First-principles data

Within r2SCAN meta-GGA, SnBrF [P4/nmm] is found to have an enthalpy of formation of -1.6 eV per atom.
hexagonal LaNiAsN [P-6m2] was studied in r2SCAN meta-GGA, where its enthalpy of formation equals -0.7 eV per atom.